DD-PBE0 on HSE06 geometries gives Si on Hf's site next to Si on Hf's site in HfO2 (Pca21) (charge -1, spin 1/2, about C1 symmetry, nucleus: O with 1 Si at 1.67 Å and 2 Hf at 2.05 to 2.24 Å, 1.67 Å from the atom with the most spin) (remark: this charge is never the stable one; the electron may be partly the host's own; the sign means little, as η is near 1) a ¹⁷O C_Q of 3.56 MHz.